{"formula": "alpha-Al2O3", "sg": "R-3c", "case": "interstitial F, charge -1", "xc": "HSE06 hybrid DFT", "on-site IFC of F (softest axis) [eV/Å²]": 14.6, "middle eigenvalue of the on-site force-constant matrix of F [eV/Å²]": 14.6, "on-site spring constant k_max of fluorine in the direction of greatest stiffness [eV/Å²]": 28.7}
{"formula": "α-quartz silicon(IV) oxide", "sg": "P3₂21", "case": "vacancy–vacancy complex (VO–VSi), charge +1, spin 1/2, about C1 symmetry, nucleus: Si with 4 O at 1.58 to 1.89 Å, 2.84 Å from the atom with the most spin", "xc": "HSE06 hybrid DFT", "remark": "this charge is never the stable one; the isotropic part lacks core polarization", "weakest principal silicon-29 hyperfine coupling [MHz]": 8.52, "²⁹Si A-tensor principal component of second-largest magnitude [MHz]": 12.1, "²⁹Si principal hyperfine coupling constant of largest magnitude [MHz]": 12.5}
{"formula": "oxygen interstitial in low-density a-InGaZnO₄ with a density of 4.75 g cm⁻³", "case": "at a site where it rests at charge 0 as a peroxide ion, with O bonded to In at 2.17 Å, In at 2.25 Å, and O bonded to Zn at 2.09 Å, In at 2.16 Å, Fermi level at the conduction band minimum, against ½O2", "xc": "HSE06 hybrid DFT", "remark": "a learned potential made the glass; not checked against measurements, and a related check on crystals missed; one site in one model; includes a lasting rearrangement of the glass", "formation energy at charge -2 [eV]": -1.51}
{"formula": "monoclinic hafnium(IV) oxide", "sg": "P2₁/c", "case": "substitutional palladium impurity at the hafnium site (PdHf), net spin 0 μB at charge -2 and 1 μB at charge -3", "xc": "DD-r²SCAN", "remark": "such barriers missed their lab check, and real ones can be far lower", "classical thermal barrier for electron capture from the 1D configuration-coordinate model, starting charge state -2 [eV]": 0.05, "Marcus-theory energy barrier to electron capture, initial charge -2 [eV]": 0.04}
{"formula": "arsenic–tantalum neutral-atom pair in isolation", "case": "lowest electronic state found, spin-unrestricted", "xc": "scalar-relativistic Hartree-Fock", "remark": "unlike r2SCAN's", "N↑ − N↓ at 1.6 Å separation": 4, "N↑ − N↓ at 1.8 Å separation": 2, "N↑ − N↓ at 2 Å separation": 2}
{"formula": "elemental silicon-I", "case": "boron–manganese complex (B_Si–Mnᵢ), charge 0, spin 2, about Cs symmetry, nucleus: Si with 4 Si at 2.35 to 2.46 Å and 1 Mn at 2.46 Å, 2.46 Å from the atom with the most spin, mean of 2 alike", "xc": "PBEsol on HSE06 geometries", "spin density integrated over the atom's Voronoi cell [electrons]": 0.103}
{"formula": "polar o-HfO₂ with 3.12% of the cations replaced by Sr and 1.56% of the O sites left vacant as compensation", "case": "stress-free, one quasi-random Hf31SrO63 cell, single domain, axis 1 the long one and 3 along the polarization as counted from fluorite", "xc": "DFT-LDA", "remark": "not checked against measurements", "second-order elastic constant C44 [GPa]": 92, "second-order elastic constant C55 [GPa]": 93, "second-order elastic constant C66 [GPa]": 129}
{"formula": "pristine Mo(110)", "case": "reaction SiMe2(NMe2)2 → SiMe2(NMe2)* + NMe2* (SiMe2(NMe2)2 = bis(dimethylamino)dimethylsilane), 1.12 nm² cell", "xc": "RPBE//r²SCAN+rVV10", "remark": "not checked against measurements", "ΔE_rxn (separated reactants → adsorbed products) [eV]": 0.18}
{"formula": "elemental ruthenium (Ru)", "sg": "Fm3̄m", "case": "shear displacement of 1/6[112̄] across the (111) slip plane, beside an intrinsic fault, as in twinning", "xc": "RPBE on r²SCAN geometries", "remark": "not checked against measurements", "unstable stacking energy measured from the perfect lattice, with relaxation only perpendicular to the slip plane [mJ/m²]": 182, "generalised planar fault energy at full slip, measured from the fault-free crystal, with relaxation restricted to the normal direction [mJ/m²]": -375}
{"formula": "amorphous InGaZnO_x (In/Ga/Zn molar ratio 3/1/1)", "case": "Zn atom (bonded to 4 O at 1.91 to 2.07 Å), defect-free, quenched sample 1", "xc": "LAK on r²SCAN geometries", "remark": "such values missed their lab check; a learned potential made the glass; the sign means little, as η is near 1", "⁶⁷Zn NMR quadrupolar coupling parameter C_Q [MHz]": 25.1}
{"formula": "A15 PtMo₃", "case": "r2SCAN structure", "xc": "LAK", "remark": "the lattice has imaginary phonons at 295 K in one or more functionals", "G/A (ballistic) across (001) [×10¹⁵ S/m²]": 0.715, "G/A (ballistic) across (110) [×10¹⁵ S/m²]": 0.774, "G/A (ballistic) across (111) [×10¹⁵ S/m²]": 0.805}
{"formula": "gaseous Zr(OEt)", "case": "name: ethoxozirconium", "xc": "binary-encounter-Bethe (BEB) theory on Hartree-Fock orbitals with an ωB97M-V threshold", "remark": "not checked against measurements; Hartree-Fock's electronic state may differ from DFT's", "electron-impact ionisation rate coefficient for Maxwellian electrons at kT = 2 eV [m³/s]": 2.9e-15, "electron-impact ionisation rate coefficient for Maxwellian electrons at kT = 3 eV [m³/s]": 1.1e-14, "electron-impact ionisation rate coefficient for Maxwellian electrons at kT = 5 eV [m³/s]": 3.9e-14, "electron-impact ionisation rate coefficient for Maxwellian electrons at kT = 10 eV [m³/s]": 1.3e-13}